First-principles data

PBEsol+DMFT at 600 K with a fixed double counting run on Co3Si in P63/mmc, double counting: fixed, kelvin: 600 finished: magnetic-ion PDOS normalized to the total DOS at the poorer DMFT gap edge (0 when the gap is absent or determined by a wide band) = 0.0 %, site-averaged persistent magnetic moment μ_Co in DMFT = 0.4 μ_B
PBEsol+DMFT at 600 K run on Co2GeO4 in Fd-3m, double counting: following, kelvin: 600 finished: magnetic-ion PDOS normalized to the total DOS at the poorer DMFT gap edge (0 when the gap is absent or determined by a wide band) = 0.0 %
PBEsol+DMFT at 600 K with a fixed double counting run on NaTiSb in P4/nmm, double counting: fixed, kelvin: 600 finished: magnetic-ion PDOS normalized to the total DOS at the poorer DMFT gap edge (0 when the gap is absent or determined by a wide band) = 0.0 %
PBEsol+DMFT at 600 K run on Sr2Mn2O5 in Pbam finished: magnetic-ion PDOS normalized to the total DOS at the poorer DMFT gap edge (0 when the gap is absent or determined by a wide band) = 63 %